DFT results

CdI2-type SiS2 (P-3m1), Ir substituting for Si, 1 in 9 by r2SCAN+D3(BJ) -> calculated widest gap near the Fermi level 1.658 eV, calculated gap between filled and empty levels 0.000 eV
Ra₂YOsO₆ (Fm3̄m), oxygen-site nitrogen, 1 of 18 replaced by BEEF-vdW (remark: not the ground state; doubtful: it includes the strain energy of another functional's geometry) -> substitution energy 4.40 eV
Sc6PTe3Se2 (C2/m), Y substituting for Sc (site 2 of 2), 1 in 18 by hybrid DFT (HSE06) -> substitution energy -0.31 eV
TiIr₂In (I4/mmm) by vdW-DF-cx (remark: doubtful: it includes the strain energy of another functional's geometry) -> energy of formation -0.58 eV/atom
zinc-blende CdS, cadmium-site chromium, 1 of 16 replaced by hybrid DFT (HSE06) -> net spin moment of the cell 4 μB, largest spin moment on one atom 3.623 μB
Sc₃Ir₃Ge₂Si (P31m), neutral missing iridium atom, periodic cell with 27 atoms by DFT (r2SCAN) -> mean outward shift of the defect site's first shell of neighbours -0.015 Å, largest shift of a host atom 0.116 Å
Sc2InN, (10-10) film, about 14 Å thick (on the ordered crystal's own axes), with Ga for the outermost In by hybrid DFT (HSE06) -> calculated band gap 0.00 eV
FeAl₅ (001) surface (Pmma), 20.8-Å-thick slab by hybrid DFT (HSE06) -> work function 4.37 eV
beta-OsP₄ (001) surface (P1̄), 11.7-Å-thick slab by DFT-PBEsol -> surface energy 1.90 J/m2
Cd₃S₂Te (P3m1), neutral missing sulfur atom (site 1 of 2), relative to the pure elements, supercell of 24 atoms by DFT (r2SCAN) -> defect formation energy 3.04 eV
AlGa₃P₂As₂ (P1̄) by DFT (r2SCAN) -> mean electron mass 0.23 m_e
Fe3Co3Ni (P1), Ga substituting for Co (next to 4 Co, 6 Fe and 4 Ni), 1 in 12 by AM05 -> density of states within about 0.4 eV of the Fermi level 1.012 states/eV per atom, spin polarisation near the Fermi level -54.32 %, net spin moment of the cell 51.12 μB, largest spin moment on one atom 2.565 μB
BaIrNiAs₂ (I4̄m2) by OFR2 -> calculated band gap 0.00 eV
Sr₂Ga₃ (001) surface (Cmcm), 4.3-Å-thick slab by DFT (LDA) -> work function 2.40 eV
ScPS₄ (P1̄), 2D sheet, 2 layers thick by HSE06+D3 -> mean distance to the nearest neighbour 2.111 Å, height between the outermost atoms 11.75 Å, mean spacing of the layers 6.869 Å
Fe₂Pd₉Bi (P4/mmm), palladium-site cobalt (site 4 of 4), 1 of 18 replaced by DFT-PBEsol -> substitution energy 0.65 eV